HfVO4 (space group Cmmm), at 4 GPa / PBEsol / maximum distance from Hf to its first-shell neighbors 2.066 Å / relative volume variation -1.659 %